{"formula": "tetragonal InAlP₂", "sg": "P4̄m2", "case": "Gd-on-Al substitution, best-case growth conditions for incorporation, μ_Gd = -3.63 eV and μ_Al = -1.43 eV with the elemental standard states as zero", "xc": "r2SCAN with HSE06 band edges", "remark": "not converged with the cell's size; the guest's 4f shell is frozen; not checked against measurements", "formation energy (charge 0, Fermi level at VBM) [eV]": 1.82, "defect formation energy E^f for a mid-gap Fermi level [eV]": 1.82}